Within HSE06, a Si dangling bond (backed by three Si) with added F near the interface of HfO2/SiO2 on Si(001) (0.6 Å deep in Si, interface 1, top SiO$_2$/Si(001) interface) (remark: one site in one model; the site was built around H, so may be tight; a lower structure may be missing; not checked against measurements) is found to have a binding energy (positive if bound) relative to interstitial F 6.5 Å into the Si (Fermi level at the VBM of Si) of 2.40 eV, a binding energy (positive if bound) relative to interstitial F 6.5 Å into the Si (Fermi level at mid-gap of Si) of 2.97 eV and a binding energy (positive if bound) relative to interstitial F 6.5 Å into the Si (Fermi level at the CBM of Si) of 2.69 eV.